CuIr in #187 was studied in DFT (PBEsol), where its energy of formation equals 0.14 eV per atom.
In2ScYO6 in #146 was studied in DFT (PBEsol), where its energy of formation equals -2.63 eV per atom.
Within PET-OMAD-S (machine-learned potential), Nb2CP MAX phase is found to have an energy of formation of -0.88 eV per atom.
WTaSe3Te in #156 was studied in rVV10, where its energy of formation equals -0.46 eV per atom.
Within DFT (PBEsol), Cu2NCl in #156 is found to have an energy of formation of 0.26 eV per atom.
Rb2Ni3Ge5O14 in P-1 was studied in PBE+U, where its energy of formation equals -1.92 eV per atom.
Within PET-MAD-S 1.6+D3(BJ) (machine-learned potential), Au3CsSbCl in #156 (remark: doubtful: it relaxed to a cell whose proportions differ from the given one's by over 8%) is found to have an energy of formation of -0.36 eV per atom.
Within DFT (LDA), ordered Ga0.5Al0.5P in #160 (remark: doubtful: it includes the strain energy of another functional's geometry) is found to have an energy of formation of -0.51 eV per atom.